Computed values

When the B27 titanium monosilicide (0 1 0) surface (9.1 Å film) is calculated with r2SCAN, the electronic DOS g(E_F) is 0.382 states/eV per atom. We ran PBE+D3 on the Ag2BaS2 (11-20) surface (P-3m1) (8.8 Å film) and found that its electron affinity is 2.67 eV. We ran r2SCAN on Cl12Cs4PbSn (P4/mmm) (remark: doubtful: it includes the strain energy of another functional's geometry) and found that its formation enthalpy is -1.69 eV per atom. We ran revPBE+D3(BJ) on α-aluminium phosphate (remark: doubtful) and found that its hole effective mass (harmonic mean over directions) is 3.866 mₑ.